DFT results

- perovskite MgGeO3 in Pnma: SCAN+rVV10 heat of formation -2.38 eV per atom; vs experiment: MgGeO3 (phase not stated): formation enthalpy = -1208.3 kJ/mol, or -2.5046 eV/atom (298 K)
- ZnSn2Mg3O6 in Pm: HSE (remark: doubtful: it includes the strain energy of another functional's geometry) heat of formation -1.89 eV per atom
- Sn2SrTe3 in P-3m1: HSE (remark: doubtful: it includes the strain energy of another functional's geometry) heat of formation -0.79 eV per atom
- Sr2BaO3 in Cmcm: DFT-LDA heat of formation -2.99 eV per atom
- BaMoO4 (barium molybdate) in I4_1/amd: r²SCAN heat of formation -2.73 eV per atom; vs experiment: BaMoO4 (I41/a): formation enthalpy = -373.8 kcal/mol (298 K)
- Mg2Ta2Ti in I4/mmm: optB88-vdW (remark: doubtful: it includes the strain energy of another functional's geometry) heat of formation 0.15 eV per atom
- Be2HgZnS4 in Cm: r²SCAN heat of formation -0.82 eV per atom
- Ag2POF5 in Imm2: GGA-PBEsol heat of formation -1.73 eV per atom
- SnSc2GeO7 in Cm: HSE heat of formation -2.58 eV per atom
- AgNa2AsTe4 in I-4: MACE-MPA-0 (machine-learned potential) heat of formation -0.34 eV per atom
- SnZn2SiSb3P in P1: PET-MAD-S 1.6 (machine-learned potential) heat of formation -0.10 eV per atom
- TaAgInSn in Pmmm: WC (remark: doubtful: it includes the strain energy of another functional's geometry) heat of formation 0.23 eV per atom